DFT results

PBEsol on rescaled r²SCAN geometries run on TaN (P-6m2), free-standing 1.17 nm thick (11-20) film, 8 atomic layers (remark: not checked against measurements) finished: energy per atom relative to the bulk crystal at 0 K = 0.394 eV per atom, energy relative to bulk, normalised to the nominal surface area (T = 0 K) = 3.47 J/m2
PBEsol on rescaled r²SCAN geometries run on Al3Ti (I4/mmm, no. 139), freestanding 0.61-nm-diameter nanowire oriented along the [110] direction, D022 structure, 10 atoms per repeat, as Al7Ti3 (remark: not checked against measurements) finished: excess energy with respect to bulk at 0 K with metallic titanium as the reference for surplus atoms = 1.374 eV per atom, nominal-area surface energy γ (0 K, excess atoms at the chemical potential of bulk Ti metal) = 2.14 J/m2
RPBE on rescaled r²SCAN geometries run on AlPt (P2_13, no. 198), freestanding 2.93 nm thick membrane with (100) surface orientation, made, 24 atomic layers, both faces Al/Pt-terminated and cut 0.92 Å above the next Al/Pt layer (remark: not checked against measurements) finished: energy per atom relative to the bulk crystal at 0 K = 0.077 eV per atom, energy relative to bulk, normalised to the nominal surface area (T = 0 K) = 1.22 J/m2
r²SCAN run on Ir (Fm-3m, no. 225), freestanding 0.63-nm-diameter nanowire oriented along the [110] direction, 6 atoms per repeat (remark: not checked against measurements; the relaxation wasn't fully converged; magnetic here, unlike the bulk, perhaps spuriously) finished: energy per atom relative to the bulk crystal at 0 K = 1.708 eV per atom, energy relative to bulk, normalised to the nominal surface area (T = 0 K) = 3.03 J/m2
RPBE on rescaled r²SCAN geometries run on Cu (Fm-3m, no. 225), freestanding 0.54 nm thick membrane with (100) surface orientation, made, 3 atomic layers (remark: not checked against measurements) finished: energy per atom relative to the bulk crystal at 0 K = 0.347 eV per atom, energy relative to bulk, normalised to the nominal surface area (T = 0 K) = 1.23 J/m2
r²SCAN run on Rh (Fm-3m, no. 225), freestanding 0.95 nm thick membrane with (100) surface orientation, made, 5 atomic layers (remark: not checked against measurements) finished: energy per atom relative to the bulk crystal at 0 K = 0.474 eV per atom, energy relative to bulk, normalised to the nominal surface area (T = 0 K) = 2.62 J/m2
PBEsol on rescaled r²SCAN geometries run on Nb (Im-3m, no. 229), freestanding 1.83 nm thick membrane with (100) surface orientation, made, 11 atomic layers (remark: not checked against measurements) finished: energy per atom relative to the bulk crystal at 0 K = 0.314 eV per atom, energy relative to bulk, normalised to the nominal surface area (T = 0 K) = 2.57 J/m2
r²SCAN run on SiTi (Pnma, no. 62), freestanding 1.25 nm thick membrane with (001) surface orientation, made, 20 atomic layers, both faces Si/Ti-terminated and cut 1.13 Å above the next Si/Ti layer (remark: not checked against measurements) finished: energy per atom relative to the bulk crystal at 0 K = 0.296 eV per atom, energy relative to bulk, normalised to the nominal surface area (T = 0 K) = 2.01 J/m2
RPBE on rescaled r²SCAN geometries run on AlRu (Pm-3m, no. 221), freestanding 0.44-nm-diameter nanowire oriented along the [111] direction, 6 atoms per repeat, as Al3Ru3 (remark: not checked against measurements) finished: energy per atom relative to the bulk crystal at 0 K = 1.741 eV per atom, energy relative to bulk, normalised to the nominal surface area (T = 0 K) = 2.27 J/m2
PBEsol on rescaled r²SCAN geometries run on Si2Ti (Fddd, no. 70), freestanding 0.58-nm-diameter nanowire oriented along the [100] direction, with a the shortest axis and c the longest, 9 atoms per repeat, as Ti3Si6 (remark: not checked against measurements; partly reconstructed from the ideal cut) finished: energy per atom relative to the bulk crystal at 0 K = 1.276 eV per atom, energy relative to bulk, normalised to the nominal surface area (T = 0 K) = 2.13 J/m2
RPBE on rescaled r²SCAN geometries run on MoSi2 (I4/mmm, no. 139), freestanding 0.39 nm thick membrane with (001) surface orientation, made, 3 atomic layers, both faces Si-terminated and cut 1.29 Å above the next Mo layer (remark: not checked against measurements; the relaxation wasn't fully converged) finished: energy per atom relative to the bulk crystal at 0 K = 0.932 eV per atom, energy relative to bulk, normalised to the nominal surface area (T = 0 K) = 2.15 J/m2
r²SCAN on rescaled PBEsol geometries run on Co (Fm-3m, no. 225), freestanding 0.61-nm-diameter nanowire oriented along the [110] direction, 7 atoms per repeat (remark: not checked against measurements) finished: energy per atom relative to the bulk crystal at 0 K = 1.214 eV per atom, energy relative to bulk, normalised to the nominal surface area (T = 0 K) = 2.80 J/m2
r²SCAN run on Au (Fm-3m, no. 225), freestanding 3.1 nm thick membrane with (111) surface orientation, made, 13 atomic layers (remark: not checked against measurements) finished: energy per atom relative to the bulk crystal at 0 K = 0.061 eV per atom, energy relative to bulk, normalised to the nominal surface area (T = 0 K) = 0.86 J/m2
r²SCAN run on W (Im-3m), free-standing 1.65 nm diameter [111] nanowire, 37 atoms per repeat (remark: not checked against measurements) finished: energy per atom relative to the bulk crystal at 0 K = 0.892 eV per atom, energy relative to bulk, normalised to the nominal surface area (T = 0 K) = 3.70 J/m2
PBEsol on rescaled r²SCAN geometries run on PtSi (Pnma, no. 62), freestanding 0.56 nm thick membrane with (100) surface orientation, made, 8 atomic layers, both faces Si-terminated and cut 0.96 Å above the next Pt layer (remark: not checked against measurements) finished: energy per atom relative to the bulk crystal at 0 K = 0.579 eV per atom, energy relative to bulk, normalised to the nominal surface area (T = 0 K) = 1.74 J/m2
RPBE on rescaled r²SCAN geometries run on MoP (P-6m2, no. 187), freestanding 1.18-nm-diameter nanowire oriented along the [0001] direction, 24 atoms per repeat, as Mo12P12 (remark: not checked against measurements) finished: energy per atom relative to the bulk crystal at 0 K = 0.625 eV per atom, energy relative to bulk, normalised to the nominal surface area (T = 0 K) = 2.02 J/m2
PBEsol on rescaled r²SCAN geometries run on CoSi2 (Fm-3m, no. 225), freestanding 3.07 nm thick membrane with (111) surface orientation, made, 30 atomic layers, both faces Si-terminated and cut 0.77 Å above the next Co layer (remark: not checked against measurements) finished: energy per atom relative to the bulk crystal at 0 K = 0.088 eV per atom, energy relative to bulk, normalised to the nominal surface area (T = 0 K) = 1.73 J/m2
PBEsol on rescaled r²SCAN geometries run on Ta (Im-3m, no. 229), freestanding 0.48 nm thick membrane with (111) surface orientation, made, 5 atomic layers (remark: not checked against measurements) finished: energy per atom relative to the bulk crystal at 0 K = 1.403 eV per atom, energy relative to bulk, normalised to the nominal surface area (T = 0 K) = 3.01 J/m2
RPBE on rescaled r²SCAN geometries run on WSi2 (I4/mmm), free-standing 0.63 nm diameter [001] nanowire, 18 atoms per repeat, as W6Si12 (remark: not checked against measurements) finished: energy per atom relative to the bulk crystal at 0 K = 1.156 eV per atom, energy relative to bulk, normalised to the nominal surface area (T = 0 K) = 2.12 J/m2
PBEsol on rescaled r²SCAN geometries run on Ag (Fm-3m, no. 225), freestanding 1.42 nm thick membrane with (111) surface orientation, made, 6 atomic layers (remark: not checked against measurements) finished: energy per atom relative to the bulk crystal at 0 K = 0.149 eV per atom, energy relative to bulk, normalised to the nominal surface area (T = 0 K) = 1.01 J/m2
r²SCAN run on WC (P-6m2), free-standing 0.61 nm diameter [0001] nanowire, 8 atoms per repeat, as W4C4 (remark: not checked against measurements; partly reconstructed from the ideal cut; magnetic here, unlike the bulk, perhaps spuriously) finished: energy per atom relative to the bulk crystal at 0 K = 1.454 eV per atom, energy relative to bulk, normalised to the nominal surface area (T = 0 K) = 3.41 J/m2
PBEsol on rescaled r²SCAN geometries run on Mo (Im-3m, no. 229), freestanding 1.34 nm thick membrane with (110) surface orientation, made, 6 atomic layers (remark: not checked against measurements) finished: energy per atom relative to the bulk crystal at 0 K = 0.453 eV per atom, energy relative to bulk, normalised to the nominal surface area (T = 0 K) = 3.14 J/m2
RPBE on rescaled r²SCAN geometries run on TiN (Fm-3m), free-standing 2.33 nm thick (100) film, 11 atomic layers (remark: not checked against measurements) finished: energy per atom relative to the bulk crystal at 0 K = 0.052 eV per atom, energy relative to bulk, normalised to the nominal surface area (T = 0 K) = 1.01 J/m2
PBEsol on rescaled r²SCAN geometries run on Al2Cu (I4/mcm, no. 140), freestanding 1.91-nm-diameter nanowire oriented along the [001] direction, 96 atoms per repeat, as Al64Cu32 (remark: not checked against measurements) finished: energy per atom relative to the bulk crystal at 0 K = 0.282 eV per atom, energy relative to bulk, normalised to the nominal surface area (T = 0 K) = 1.50 J/m2
r²SCAN run on NiSi2 (Fm-3m, no. 225), freestanding 0.43-nm-diameter nanowire oriented along the [100] direction, 6 atoms per repeat, as Ni2Si4 (remark: not checked against measurements; partly reconstructed from the ideal cut) finished: energy per atom relative to the bulk crystal at 0 K = 1.377 eV per atom, energy relative to bulk, normalised to the nominal surface area (T = 0 K) = 1.82 J/m2
RPBE on rescaled r²SCAN geometries run on PTa (I4_1md, no. 109), freestanding 0.57 nm thick membrane with (001) surface orientation, made, 4 atomic layers, unlike faces with the top one Ta-terminated (remark: not checked against measurements) finished: energy per atom relative to the bulk crystal at 0 K = 0.804 eV per atom, energy relative to bulk, normalised to the nominal surface area (T = 0 K) = 2.30 J/m2
PBEsol on rescaled r²SCAN geometries run on RhSi (P2_13, no. 198), freestanding 0.59-nm-diameter nanowire oriented along the [110] direction, 14 atoms per repeat, as Rh7Si7 (remark: not checked against measurements) finished: energy per atom relative to the bulk crystal at 0 K = 1.264 eV per atom, energy relative to bulk, normalised to the nominal surface area (T = 0 K) = 2.33 J/m2
r²SCAN run on Al (Fm-3m, no. 225), freestanding 2.11-nm-diameter nanowire oriented along the [100] direction, 88 atoms per repeat (remark: not checked against measurements) finished: energy per atom relative to the bulk crystal at 0 K = 0.220 eV per atom, energy relative to bulk, normalised to the nominal surface area (T = 0 K) = 1.17 J/m2
PBEsol on rescaled r²SCAN geometries run on Os (P6_3/mmc, no. 194), freestanding 0.47 nm thick membrane with (10-10) surface orientation, made, 4 atomic layers, both faces Os-terminated and cut 0.79 Å above the next layer (remark: not checked against measurements) finished: energy per atom relative to the bulk crystal at 0 K = 1.322 eV per atom, energy relative to bulk, normalised to the nominal surface area (T = 0 K) = 3.60 J/m2
PBEsol on rescaled r²SCAN geometries run on AlTi (P4/mmm, no. 123), freestanding 0.61 nm thick membrane with (001) surface orientation, made, indices of the four-atom cell, 3 atomic layers, both faces Al-terminated (remark: not checked against measurements) finished: excess energy with respect to bulk at 0 K with metallic aluminum as the reference for surplus atoms = 0.449 eV per atom, nominal-area surface energy γ (0 K, excess atoms at the chemical potential of bulk Al metal) = 1.38 J/m2
RPBE on rescaled r²SCAN geometries run on RuSi (Pm-3m, no. 221), freestanding 0.62 nm thick membrane with (110) surface orientation, made, 3 atomic layers (remark: not checked against measurements) finished: energy per atom relative to the bulk crystal at 0 K = 0.389 eV per atom, energy relative to bulk, normalised to the nominal surface area (T = 0 K) = 1.52 J/m2
RPBE on rescaled r²SCAN geometries run on NbP (I4_1md, no. 109), freestanding 0.78-nm-diameter nanowire oriented along the [110] direction, 14 atoms per repeat, as Nb7P7 (remark: not checked against measurements) finished: energy per atom relative to the bulk crystal at 0 K = 0.977 eV per atom, energy relative to bulk, normalised to the nominal surface area (T = 0 K) = 1.87 J/m2